Computed values

- (101)-oriented α-cristobalite SiO$_2$ with a single-silanol surface concentration of 4.9 × 10¹⁴ cm⁻², V atom (in ClH2NOV; bonded to O, N and Cl, and to O of the surface) of the adsorbed product of the step O-VOCl2* + NH3 → O-VOCl(NH2)* + HCl (earlier: VOCl3 binds at O-H and loses Cl as HCl), adsorption density 0.61 nm⁻²: r2SCAN on r2SCAN+rVV10 geometries (remark: the product may have lower forms) ground-state Bader charge of V 2.10 e